Experiment gives CdTe (phase not stated) an ionisation energy of 5.78 eV (p-type, quoted as hole affinity). HSE06 gives a (001)-oriented orthorhombic cadmium telluride surface in Pnma, #62 (15.3 Å film) an ionization energy of 5.74 eV.
PBEsol predicts that the (10-10) surface of BaMg2FeH8 in P-3m1 (3.9 Å film) has an ionization energy of 3.66 eV.
HSEsol predicts that a (11-20)-oriented hexagonal calcium zinc oxysulfide surface in P6_3mc, #186 (9.3 Å film) has an ionization energy of 5.92 eV.
GAM predicts that the (110) surface of MgCd2Te3 in Cmc21 (13.5 Å film) has an ionization energy of 5.40 eV.
HSE06 predicts that S substituting for O in a sheet of Sr2ZnO2I2 (1 in 8) has an ionization energy of 6.02 eV.
LDA gives a 2D sheet of trigonal AgInP2Se6 in P-31c, #163 (1 layer) an ionization energy of 5.51 eV.
SCAN predicts that the (11-20) surface of Zn2STe in R3m (8.1 Å film) has an ionization energy of 5.71 eV.
HSE06 predicts that a (010)-oriented orthorhombic VCoNi2Si5 surface in Imm2, #44 (3.8 Å film) has an ionization energy of 4.60 eV.
HSEsol gives the (10-10) surface of NaIrS2 in P-3m1 (9.4 Å film) an ionization energy of 5.08 eV.
HISS predicts that a (110)-oriented tetragonal Al2CS surface in I-42d, #122 (8.9 Å film) has an ionization energy of 5.81 eV.
PBEsol gives a (100)-oriented tetragonal Na2AgPO4 surface in I-42m, #121 (12.1 Å film) an ionization energy of 4.51 eV.
r2SCAN+rVV10 gives a (010)-oriented monoclinic magnesium sesquicarbide surface in C2/m, #12 (7.0 Å film) an ionization energy of 4.24 eV.
r2SCAN gives the (100) surface of Cd5Se4Te in I-4 (14.6 Å film) an ionization energy of 5.74 eV.
HSE06 predicts that a (010)-oriented orthorhombic cesium tribromide surface in Pnma, #62 (13.1 Å film) has an ionization energy of 6.89 eV.
HSE06 predicts that a (11-20)-oriented trigonal RbMgCrBr6 surface in P312, #149 (10.0 Å film) has an ionization energy of 7.37 eV.
PBEsol predicts that a (110)-oriented orthorhombic KCaClBr2 surface in Cmcm, #63 (12.1 Å film) has an ionization energy of 6.47 eV.